Calculated properties

ordered CdS0.5Se0.5 (10-10) (P63mc, no. 186), 3.7 Å thick film by PBEsol -> E_vac − E_VBM 5.63 eV
cubic SbNa3 (110) (Fm-3m, no. 225), 10.7 Å thick film by AM05 -> E_vac − E_VBM 2.72 eV; vs measured: SbNa3 (P63/mmc): ionisation energy = 3.1 eV (film, photoelectric threshold energy, photoemission threshold)